Simulation summary

| formula | system | functional | remark | standard Gibbs energy change at 25 °C [kJ/mol] |
|---|---|---|---|---|
| aqueous conversion of [Ba(H2PO4)(H2O)8]⁺ (tricapped trigonal prismatic, singlet, ligand bound by 1 phosphoryl O, protonated at phosphoryl O ×2) to [Ba(H2PO4)(H2O)7]⁺ (square antiprismatic, singlet, ligand bound by 1 phosphoryl O, protonated at phosphoryl O ×2) | balanced by liquid water; ligand, in any protonation state: phosphate | r2SCAN-D4/SMD//B3LYP-D4 with no outer waters | not checked against measurements | -5.1 |